Simulation summary

Ca2LuAgTe4 (calcium lutetium silver telluride) (space group P2/m, No. 10); PET-MAD-S 1.6 (machine-learned potential); K0: 47 GPa